DFT results

HISS + one-dimensional multiphonon theory with HSE06 coupling run on 4H-carborundum, C_i–Sc_Si center, Si_k site, net magnetic moment 0 μB when the charge is +1 and 1 μB when it is 0 (remark: a lower electronic state was found; from an extrapolated curve; other routes probably dominate; such values missed their lab check badly, and real capture can be far faster) finished: σ_n(T = 300 K) for direct multiphonon capture of an electron at a defect of charge +1 = 5.8e-18 cm²
r2SCAN + one-dimensional multiphonon theory with HSE06 coupling run on diamond cubic Si [Fd-3m], O on Si's site, net spin 1 μB at charge +1 and 0 μB at charge 0 (remark: it has rearranged away from the named sites; a lower electronic state was found; one charge would lose its carrier to a band; such values missed their lab check badly, and real capture can be far faster) finished: direct nonradiative multiphonon hole capture cross section at T = 300 K, initial charge state 0 = 7.9e-18 cm²
DD-r2SCAN + one-dimensional multiphonon theory with HSE06 coupling run on InGaZnO4 [P2/m], Mg on Zn's site next to interstitial F, with its cations ordered, net spin 1 μB at charge 0 and 0 μB at charge -1 (remark: the same atoms are lower as another defect; the carrier changes its orbital on the way; from an extrapolated curve; near or past the s-wave limit, so it only shows fast capture; such values missed their lab check badly, and real capture can be far faster) finished: direct nonradiative multiphonon hole capture cross section at T = 300 K, initial charge state -1 = 5.5e-13 cm²
r2SCAN + one-dimensional multiphonon theory with HSE06 coupling run on cubic gallium monoarsenide, Rh_Ga center, overall spin moment 2 μB when the defect charge is 0, 3 μB when it is -1 (remark: the spin is unsure; the carrier changes its orbital on the way; other routes probably dominate; such values missed their lab check badly, and real capture can be far faster) finished: σ_n(T = 300 K) for direct multiphonon capture of an electron at a defect of charge 0 = 4.9e-18 cm²
r2SCAN + one-dimensional multiphonon theory with HSE06 coupling run on monoclinic hafnium(IV) oxide, V_O–Y_Hf center, at the O site with 3 Hf neighbors (average distance 2.08 Å), spin moment 0 μB in the +1 charge state and 1 μB in the 0 charge state, with the 0 charge state in a metastable structure (remark: the host also self-traps holes; other routes probably dominate; such values missed their lab check badly, and real capture can be far faster) finished: direct nonradiative multiphonon hole capture cross section at T = 300 K, initial charge state 0 = 1.9e-23 cm²
HISS + one-dimensional multiphonon theory with HSE06 coupling run on alpha-gallium mononitride, V_Ga–Zn_Ga center, spin state with total moment 2 μB for defect charge -2 and 1 μB for defect charge -3, metastable form of the defect at charge -3 (remark: the pair isn't bound at some charges; such values missed their lab check badly, and real capture can be far faster) finished: σ_n(T = 300 K) for direct multiphonon capture of an electron at a defect of charge -2 = 1.1e-21 cm²